Relaxed structures from a DFT study of the solute In on the (111) surface of Ir (Fm-3m); unreconstructed, with the B step (close-packed, with a triangular microfacet), on the vicinal (332) surface with terraces 12.5 Å wide, one In per 8.1 Å of step

They can include metastable forms, forms that only their symmetry keeps from distorting, and reference structures, such as a clean host or a free molecule. Many lattices were held, and may come from another functional.

A slab (1 In and 80 Ir atoms), relaxed in PBEsol with the first 39 atoms held:
81
Lattice="8.1361 0 0 0 12.7206 0 0 0 24.6" pbc="T T F"
Ir 1.356 8.095 5.485
Ir 4.068 8.095 5.485
Ir 6.78 8.095 5.485
Ir 0 10.408 5.894
Ir 2.712 10.408 5.894
Ir 5.424 10.408 5.894
Ir 1.356 0 6.303
Ir 4.068 0 6.303
Ir 6.78 0 6.303
Ir 0 2.313 6.711
Ir 2.712 2.313 6.711
Ir 5.424 2.313 6.711
Ir 1.356 4.626 7.12
Ir 4.068 4.626 7.12
Ir 6.78 4.626 7.12
Ir 0 6.939 7.529
Ir 2.712 6.939 7.529
Ir 5.424 6.939 7.529
Ir 1.356 9.251 7.938
Ir 4.068 9.251 7.938
Ir 6.78 9.251 7.938
Ir 0 11.564 8.347
Ir 2.712 11.564 8.347
Ir 5.424 11.564 8.347
Ir 1.356 1.156 8.756
Ir 4.068 1.156 8.756
Ir 6.78 1.156 8.756
Ir 0 3.469 9.165
Ir 2.712 3.469 9.165
Ir 5.424 3.469 9.165
Ir 1.356 5.782 9.573
Ir 4.068 5.782 9.573
Ir 6.78 5.782 9.573
Ir 0 8.095 9.982
Ir 2.712 8.095 9.982
Ir 5.424 8.095 9.982
Ir 1.356 10.408 10.391
Ir 4.068 10.408 10.391
Ir 6.78 10.408 10.391
Ir 2.715 0.002 10.772
Ir 5.421 0.002 10.772
Ir 0 12.715 10.784
Ir 1.356 2.311 11.197
Ir 4.068 2.32 11.203
Ir 6.78 2.311 11.197
Ir 0 4.616 11.626
Ir 2.71 4.609 11.614
Ir 5.426 4.609 11.614
Ir 1.355 6.907 12.017
Ir 4.068 6.907 12.022
Ir 6.781 6.907 12.017
Ir 0 9.248 12.422
Ir 2.699 9.244 12.429
Ir 5.437 9.244 12.429
Ir 1.336 11.54 12.839
Ir 6.8 11.54 12.839
Ir 4.068 11.569 12.804
Ir 0 1.108 13.217
Ir 2.719 1.122 13.199
Ir 5.417 1.122 13.199
Ir 1.358 3.443 13.616
Ir 6.778 3.443 13.616
Ir 4.068 3.478 13.62
Ir 0 5.838 14.146
Ir 2.71 5.816 14.127
Ir 5.426 5.816 14.127
Ir 1.384 8.086 14.419
Ir 4.068 8.114 14.437
Ir 6.752 8.086 14.419
Ir 2.766 10.399 14.821
Ir 5.37 10.399 14.821
Ir 1.375 0.047 15.235
Ir 6.761 0.047 15.235
Ir 4.068 12.71 15.217
In 0 10.324 15.407
Ir 0 2.279 15.624
Ir 2.708 2.282 15.617
Ir 5.428 2.282 15.617
Ir 1.354 4.509 15.971
Ir 4.068 4.486 15.987
Ir 6.782 4.509 15.971

A slab (1 In and 80 Ir atoms), relaxed in PBEsol with the first 39 atoms held:
81
Lattice="8.1361 0 0 0 12.7206 0 0 0 24.6" pbc="T T F"
Ir 1.356 8.095 5.485
Ir 4.068 8.095 5.485
Ir 6.78 8.095 5.485
Ir 0 10.408 5.894
Ir 2.712 10.408 5.894
Ir 5.424 10.408 5.894
Ir 1.356 0 6.303
Ir 4.068 0 6.303
Ir 6.78 0 6.303
Ir 0 2.313 6.711
Ir 2.712 2.313 6.711
Ir 5.424 2.313 6.711
Ir 1.356 4.626 7.12
Ir 4.068 4.626 7.12
Ir 6.78 4.626 7.12
Ir 0 6.939 7.529
Ir 2.712 6.939 7.529
Ir 5.424 6.939 7.529
Ir 1.356 9.251 7.938
Ir 4.068 9.251 7.938
Ir 6.78 9.251 7.938
Ir 0 11.564 8.347
Ir 2.712 11.564 8.347
Ir 5.424 11.564 8.347
Ir 1.356 1.156 8.756
Ir 4.068 1.156 8.756
Ir 6.78 1.156 8.756
Ir 0 3.469 9.165
Ir 2.712 3.469 9.165
Ir 5.424 3.469 9.165
Ir 1.356 5.782 9.573
Ir 4.068 5.782 9.573
Ir 6.78 5.782 9.573
Ir 0 8.095 9.982
Ir 2.712 8.095 9.982
Ir 5.424 8.095 9.982
Ir 1.356 10.408 10.391
Ir 4.068 10.408 10.391
Ir 6.78 10.408 10.391
Ir 0 0.001 10.774
Ir 2.712 12.716 10.772
Ir 5.424 12.716 10.772
Ir 1.357 2.319 11.203
Ir 4.068 2.32 11.197
Ir 6.779 2.319 11.203
Ir 0 4.612 11.638
Ir 2.703 4.619 11.64
Ir 5.433 4.619 11.64
Ir 1.363 6.911 12.025
Ir 4.068 6.903 12.042
Ir 6.773 6.911 12.025
Ir 0 9.224 12.421
Ir 2.723 9.245 12.4
Ir 5.413 9.245 12.4
Ir 1.351 11.557 12.815
Ir 4.068 11.573 12.811
Ir 6.785 11.557 12.815
Ir 0 1.123 13.204
Ir 2.715 1.121 13.202
Ir 5.422 1.121 13.202
Ir 1.361 3.437 13.644
Ir 4.068 3.433 13.63
Ir 6.775 3.437 13.644
Ir 2.764 5.819 14.167
Ir 5.372 5.819 14.167
In 0 5.93 14.407
Ir 4.068 8.137 14.424
Ir 1.401 8.221 14.433
Ir 6.735 8.221 14.433
Ir 0 10.413 14.823
Ir 2.722 10.431 14.817
Ir 5.414 10.431 14.817
Ir 1.359 12.71 15.217
Ir 4.068 12.692 15.225
Ir 6.778 12.71 15.217
Ir 0 2.249 15.626
Ir 2.72 2.223 15.625
Ir 5.416 2.223 15.625
Ir 4.068 4.469 15.99
Ir 1.396 4.385 16.085
Ir 6.74 4.385 16.085

A slab (1 In and 80 Ir atoms), relaxed in PBEsol with the first 39 atoms held:
81
Lattice="8.1361 0 0 0 12.7206 0 0 0 24.6" pbc="T T F"
Ir 1.356 8.095 5.485
Ir 4.068 8.095 5.485
Ir 6.78 8.095 5.485
Ir 0 10.408 5.894
Ir 2.712 10.408 5.894
Ir 5.424 10.408 5.894
Ir 1.356 0 6.303
Ir 4.068 0 6.303
Ir 6.78 0 6.303
Ir 0 2.313 6.711
Ir 2.712 2.313 6.711
Ir 5.424 2.313 6.711
Ir 1.356 4.626 7.12
Ir 4.068 4.626 7.12
Ir 6.78 4.626 7.12
Ir 0 6.939 7.529
Ir 2.712 6.939 7.529
Ir 5.424 6.939 7.529
Ir 1.356 9.251 7.938
Ir 4.068 9.251 7.938
Ir 6.78 9.251 7.938
Ir 0 11.564 8.347
Ir 2.712 11.564 8.347
Ir 5.424 11.564 8.347
Ir 1.356 1.156 8.756
Ir 4.068 1.156 8.756
Ir 6.78 1.156 8.756
Ir 0 3.469 9.165
Ir 2.712 3.469 9.165
Ir 5.424 3.469 9.165
Ir 1.356 5.782 9.573
Ir 4.068 5.782 9.573
Ir 6.78 5.782 9.573
Ir 0 8.095 9.982
Ir 2.712 8.095 9.982
Ir 5.424 8.095 9.982
Ir 1.356 10.408 10.391
Ir 4.068 10.408 10.391
Ir 6.78 10.408 10.391
Ir 2.714 12.713 10.779
Ir 5.424 12.716 10.777
Ir 8.134 12.713 10.779
Ir 1.356 2.299 11.173
Ir 4.067 2.314 11.198
Ir 6.781 2.314 11.198
Ir 2.714 4.606 11.624
Ir 5.424 4.615 11.627
Ir 8.134 4.606 11.624
Ir 1.356 6.901 12.024
Ir 4.071 6.909 12.023
Ir 6.778 6.909 12.023
Ir 0 9.234 12.419
Ir 2.712 9.234 12.419
Ir 5.424 9.234 12.422
Ir 4.066 11.547 12.814
Ir 6.782 11.547 12.814
Ir 1.356 11.56 12.829
Ir 0.004 1.132 13.206
Ir 2.708 1.132 13.206
Ir 5.424 1.119 13.206
Ir 4.053 3.446 13.627
Ir 6.795 3.446 13.627
Ir 1.356 3.462 13.642
Ir 2.716 5.803 14.092
Ir 8.132 5.803 14.092
Ir 5.424 5.847 14.15
Ir 1.356 8.109 14.417
Ir 4.065 8.121 14.429
Ir 6.783 8.121 14.429
Ir 2.714 10.393 14.817
Ir 5.424 10.428 14.824
Ir 8.134 10.393 14.817
Ir 1.356 0.007 15.227
Ir 4.063 12.705 15.22
Ir 6.785 12.705 15.22
Ir 2.735 2.241 15.61
Ir 8.113 2.241 15.61
Ir 5.424 2.259 15.633
Ir 4.125 4.496 15.991
Ir 6.723 4.496 15.991
In 1.356 4.629 16.366

A slab (1 In and 81 Ir atoms), relaxed in PBEsol with the first 39 atoms held:
82
Lattice="8.1361 0 0 0 12.7206 0 0 0 24.6" pbc="T T F"
Ir 1.356 8.095 5.485
Ir 4.068 8.095 5.485
Ir 6.78 8.095 5.485
Ir 0 10.408 5.894
Ir 2.712 10.408 5.894
Ir 5.424 10.408 5.894
Ir 1.356 0 6.303
Ir 4.068 0 6.303
Ir 6.78 0 6.303
Ir 0 2.313 6.711
Ir 2.712 2.313 6.711
Ir 5.424 2.313 6.711
Ir 1.356 4.626 7.12
Ir 4.068 4.626 7.12
Ir 6.78 4.626 7.12
Ir 0 6.939 7.529
Ir 2.712 6.939 7.529
Ir 5.424 6.939 7.529
Ir 1.356 9.251 7.938
Ir 4.068 9.251 7.938
Ir 6.78 9.251 7.938
Ir 0 11.564 8.347
Ir 2.712 11.564 8.347
Ir 5.424 11.564 8.347
Ir 1.356 1.156 8.756
Ir 4.068 1.156 8.756
Ir 6.78 1.156 8.756
Ir 0 3.469 9.165
Ir 2.712 3.469 9.165
Ir 5.424 3.469 9.165
Ir 1.356 5.782 9.573
Ir 4.068 5.782 9.573
Ir 6.78 5.782 9.573
Ir 0 8.095 9.982
Ir 2.712 8.095 9.982
Ir 5.424 8.095 9.982
Ir 1.356 10.408 10.391
Ir 4.068 10.408 10.391
Ir 6.78 10.408 10.391
Ir 2.712 12.713 10.779
Ir 5.425 12.711 10.782
Ir 8.135 12.711 10.782
Ir 1.354 2.308 11.192
Ir 4.07 2.308 11.192
Ir 6.78 2.313 11.2
Ir 2.712 4.599 11.599
Ir 5.425 4.611 11.624
Ir 8.135 4.611 11.624
Ir 1.355 6.909 12.034
Ir 4.069 6.909 12.034
Ir 6.78 6.907 12.025
Ir 0.002 9.235 12.416
Ir 2.712 9.231 12.429
Ir 5.422 9.235 12.416
Ir 6.78 11.547 12.829
Ir 1.359 11.554 12.83
Ir 4.065 11.554 12.83
Ir 0.001 1.128 13.21
Ir 2.712 1.132 13.212
Ir 5.423 1.128 13.21
Ir 6.78 3.442 13.623
Ir 1.356 3.453 13.626
Ir 4.068 3.453 13.626
Ir 2.712 5.778 14.065
Ir 5.441 5.828 14.148
Ir 8.119 5.828 14.148
Ir 6.78 8.123 14.423
Ir 1.345 8.129 14.466
Ir 4.079 8.129 14.466
Ir 2.712 10.422 14.832
Ir 5.426 10.413 14.825
Ir 8.134 10.413 14.825
Ir 1.354 0.004 15.229
Ir 4.07 0.004 15.229
Ir 6.78 12.719 15.226
Ir 0.001 2.275 15.626
Ir 2.712 2.286 15.629
Ir 5.423 2.275 15.626
Ir 1.342 4.509 16.009
Ir 4.082 4.509 16.009
Ir 6.78 4.494 15.984
In 2.712 6.897 16.61

A slab (1 In and 81 Ir atoms), relaxed in PBEsol with the first 39 atoms held:
82
Lattice="8.1361 0 0 0 12.7206 0 0 0 24.6" pbc="T T F"
Ir 1.356 8.095 5.485
Ir 4.068 8.095 5.485
Ir 6.78 8.095 5.485
Ir 0 10.408 5.894
Ir 2.712 10.408 5.894
Ir 5.424 10.408 5.894
Ir 1.356 0 6.303
Ir 4.068 0 6.303
Ir 6.78 0 6.303
Ir 0 2.313 6.711
Ir 2.712 2.313 6.711
Ir 5.424 2.313 6.711
Ir 1.356 4.626 7.12
Ir 4.068 4.626 7.12
Ir 6.78 4.626 7.12
Ir 0 6.939 7.529
Ir 2.712 6.939 7.529
Ir 5.424 6.939 7.529
Ir 1.356 9.251 7.938
Ir 4.068 9.251 7.938
Ir 6.78 9.251 7.938
Ir 0 11.564 8.347
Ir 2.712 11.564 8.347
Ir 5.424 11.564 8.347
Ir 1.356 1.156 8.756
Ir 4.068 1.156 8.756
Ir 6.78 1.156 8.756
Ir 0 3.469 9.165
Ir 2.712 3.469 9.165
Ir 5.424 3.469 9.165
Ir 1.356 5.782 9.573
Ir 4.068 5.782 9.573
Ir 6.78 5.782 9.573
Ir 0 8.095 9.982
Ir 2.712 8.095 9.982
Ir 5.424 8.095 9.982
Ir 1.356 10.408 10.391
Ir 4.068 10.408 10.391
Ir 6.78 10.408 10.391
Ir 2.714 12.717 10.778
Ir 5.424 12.717 10.776
Ir 8.134 12.717 10.778
Ir 1.356 2.313 11.198
Ir 4.071 2.314 11.202
Ir 6.777 2.314 11.202
Ir -0.001 4.611 11.622
Ir 2.713 4.611 11.622
Ir 5.424 4.61 11.623
Ir 1.356 6.904 12.029
Ir 4.069 6.902 12.027
Ir 6.779 6.902 12.027
Ir 0.007 9.238 12.419
Ir 2.705 9.238 12.419
Ir 5.424 9.236 12.414
Ir 1.356 11.549 12.841
Ir 4.062 11.555 12.826
Ir 6.786 11.555 12.826
Ir 0.002 1.117 13.207
Ir 2.71 1.117 13.207
Ir 5.424 1.122 13.209
Ir 1.356 3.443 13.619
Ir 4.067 3.446 13.621
Ir 6.781 3.446 13.621
Ir 2.714 5.822 14.145
Ir 5.424 5.823 14.145
Ir 8.135 5.822 14.145
Ir 1.356 8.107 14.424
Ir 4.071 8.107 14.422
Ir 6.777 8.107 14.422
Ir 2.76 10.376 14.841
Ir 5.424 10.399 14.822
Ir 8.088 10.376 14.841
Ir 4.077 0.003 15.226
Ir 6.771 0.003 15.226
Ir 1.356 0.043 15.258
Ir 2.72 2.282 15.625
Ir 5.424 2.28 15.624
Ir 8.128 2.282 15.625
Ir 1.356 4.5 15.979
Ir 4.067 4.503 15.983
Ir 6.781 4.503 15.983
In 1.356 10.788 17.193

A slab (1 In and 81 Ir atoms), relaxed in PBEsol with the first 39 atoms held:
82
Lattice="8.1361 0 0 0 12.7206 0 0 0 24.6" pbc="T T F"
Ir 1.356 8.095 5.485
Ir 4.068 8.095 5.485
Ir 6.78 8.095 5.485
Ir 0 10.408 5.894
Ir 2.712 10.408 5.894
Ir 5.424 10.408 5.894
Ir 1.356 0 6.303
Ir 4.068 0 6.303
Ir 6.78 0 6.303
Ir 0 2.313 6.711
Ir 2.712 2.313 6.711
Ir 5.424 2.313 6.711
Ir 1.356 4.626 7.12
Ir 4.068 4.626 7.12
Ir 6.78 4.626 7.12
Ir 0 6.939 7.529
Ir 2.712 6.939 7.529
Ir 5.424 6.939 7.529
Ir 1.356 9.251 7.938
Ir 4.068 9.251 7.938
Ir 6.78 9.251 7.938
Ir 0 11.564 8.347
Ir 2.712 11.564 8.347
Ir 5.424 11.564 8.347
Ir 1.356 1.156 8.756
Ir 4.068 1.156 8.756
Ir 6.78 1.156 8.756
Ir 0 3.469 9.165
Ir 2.712 3.469 9.165
Ir 5.424 3.469 9.165
Ir 1.356 5.782 9.573
Ir 4.068 5.782 9.573
Ir 6.78 5.782 9.573
Ir 0 8.095 9.982
Ir 2.712 8.095 9.982
Ir 5.424 8.095 9.982
Ir 1.356 10.408 10.391
Ir 4.068 10.408 10.391
Ir 6.78 10.408 10.391
Ir 0 12.715 10.783
Ir 2.716 12.717 10.774
Ir 5.421 12.717 10.774
Ir 1.358 2.318 11.196
Ir 4.068 2.313 11.205
Ir 6.778 2.318 11.196
Ir 0 4.612 11.622
Ir 2.712 4.611 11.624
Ir 5.424 4.611 11.624
Ir 1.358 6.901 12.028
Ir 4.068 6.902 12.025
Ir 6.779 6.901 12.028
Ir 0 9.236 12.409
Ir 2.71 9.238 12.418
Ir 5.426 9.238 12.418
Ir 1.351 11.556 12.832
Ir 4.068 11.555 12.827
Ir 6.786 11.556 12.832
Ir 0 1.116 13.212
Ir 2.711 1.125 13.199
Ir 5.425 1.125 13.199
Ir 1.354 3.439 13.62
Ir 4.068 3.447 13.622
Ir 6.782 3.439 13.62
Ir 0 5.825 14.147
Ir 2.713 5.827 14.147
Ir 5.423 5.827 14.147
Ir 1.358 8.113 14.419
Ir 4.068 8.114 14.422
Ir 6.779 8.113 14.419
Ir 0 10.375 14.84
Ir 2.725 10.394 14.822
Ir 5.411 10.394 14.822
Ir 4.068 12.719 15.22
Ir 1.38 0.004 15.257
Ir 6.756 0.004 15.257
Ir 0 2.286 15.63
Ir 2.716 2.279 15.62
Ir 5.42 2.279 15.62
Ir 1.357 4.5 15.979
Ir 4.068 4.502 15.982
Ir 6.779 4.5 15.979
In 0 11.548 17.365
